{"compound": "amorphous InGaZnO4 cooled from the melt at 270 K/ps", "system": "O atom (bonded to 3 Ga at 1.83 to 1.95 Å), defect-free, melt-quenched sample 5", "method": "HSE06 on r2SCAN geometries", "remark": "such values missed their lab check; a learned potential made the glass", "quadrupole coupling C_Q of ¹⁷O [MHz]": 3.76}
{"compound": "a-In-Ga-O (cation ratio In:Ga = 2:1)", "system": "O atom (bonded to 3 In; 3.01 Å from the defect) at an O vacancy holding one H (charge -1; as H on metal; the missing O was bonded to 3 In and 1 Ga; nearest metals In at 1.7 Å, Ga at 2.2 Å, In at 2.2 Å, Ga at 2.5 Å and Ga at 3.5 Å)", "method": "r²SCAN", "remark": "such values missed their lab check; a learned potential made the glass; metals trap two of the electrons, and in HSE06 such forms are almost never as stable as charge +1", "quadrupole coupling C_Q of ¹⁷O [MHz]": 3.55, "field-gradient asymmetry η": 0.32}
{"compound": "amorphous In-Ga-Zn oxide (In:Ga:Zn = 4:2:3)", "system": "O atom (bonded to 1 In, 1 Ga and 2 Zn; 3.91 Å from the defect) at interstitial H (charge +1; as a hydroxyl; nearest metals Zn at 2.4 Å, In at 2.4 Å, In at 2.7 Å, In at 2.8 Å and In at 3.0 Å)", "method": "r²SCAN", "remark": "such values missed their lab check; a learned potential made the glass", "quadrupole coupling C_Q of ¹⁷O [MHz]": -2.76, "field-gradient asymmetry η": 0.39}
{"compound": "a-In-Zn-O (cation ratio In:Zn = 1:2)", "system": "O atom (bonded to 2 In and 2 Zn; 2.62 Å from the defect) at interstitial H (charge -1; as a hydroxyl; nearest metals Zn at 2.5 Å, Zn at 2.5 Å, Zn at 2.6 Å, Zn at 2.6 Å and In at 2.7 Å)", "method": "HSE06 on r2SCAN geometries", "remark": "such values missed their lab check; a learned potential made the glass; it may ionize in a larger cell; metals trap two of the electrons, and in HSE06 such forms are almost never as stable as charge +1; the sign means little, as η is near 1", "quadrupole coupling C_Q of ¹⁷O [MHz]": 1.56}